DFT results

Calculations on Er_Zr in ZrS2 (space group R-3m, #166) with r2SCAN+rVV10 with HSE06 band edges (remark: 4f levels left out) yield a charge-state transition level (0/1-) referenced to the VBM of 0.02 eV and a charge-state transition level (0/1-) under the CBM of 1.61 eV.

Calculations on Mn_Zn in double perovskite Sr2ZnMoO6 (space group I4/m, #87) with r2SCAN with HSE06 band edges yield a charge-state transition level (2+/1+) referenced to the VBM of 2.87 eV, a charge-state transition level (2+/1+) under the CBM of 0.77 eV, a charge-state transition level (1+/0) referenced to the VBM of 2.98 eV and a charge-state transition level (1+/0) under the CBM of 0.67 eV.